DFT results

- alpha-cristobalite SiO2 (101) surface bearing 4.9 F per square nanometre, ligand transfer F* + AlH(CH3)2 → H* + AlF(CH3)2, which hands H to a top Si atom (originally bonded to 3 O and 1 F), 1.63 nm² supercell: rev-vdW-DF2//r²SCAN+rVV10 (remark: r2SCAN+rVV10 missed its lab check on barriers; a higher saddle may lie on the way) barrier height measured from the adsorbed state 0.17 eV, transition-state energy relative to the separated reactants -0.25 eV, E_TS − E_products(ads) 0.72 eV, overall barrier including desorption (largest rise from any state to a later one) 0.40 eV